DFT results

When La3Ti2N3O4 in I-4m2 (-4.5% biaxial strain in the (001) plane, other dimensions held) is calculated with PBE0, the calculated band gap is 3.13 eV.
We ran rVV10 on a freestanding sheet of MoHfSe2Te2 (remark: doubtful) and found that its WF is 4.64 eV.
When TaAlPb2O6 in P4/mmm (+0.5% biaxial strain in the (001) plane) is calculated with PBE (remark: without LO-TO splitting), the highest optical phonon frequency at Γ is 712 cm⁻¹.
When Na3SbSeS3 in R3m (-2.25% biaxial strain in the (0001) plane) is calculated with mBJ, the electron effective mass m* is 1.24 m0.
We ran PBE+D3(BJ) on SbVP2Br2 in P-6m2 and found that its E_form is -0.27 eV per atom.
We ran LDA on zirconium ditelluride (ZrTe2) in P6_3/mmc and found that its average volume per atom is 29.4 Å³ per atom.
When AlGa2N3 in Imm2 (+1% uniaxial strain along [010]) is calculated with r2SCAN, the hole effective mass (harmonic mean over directions) is 0.577 m0, the E(ε) − E(0) is 1.046 meV/atom and the axial stress under uniaxial loading (tensile positive) is 3.018 GPa.
When tantalum phosphide (TaP) in P-6m2 (+1.2% biaxial strain in the (0001) plane) is calculated with LDA, the minimum optical phonon frequency ω_min at the Γ point (imaginary modes negative) is 344.1 cm⁻¹.